CuZnO2 (copper zinc oxide) (P3m1) | DFT (r2SCAN) (remark: without LO-TO splitting) | highest zone-center phonon frequency: 487 cm⁻¹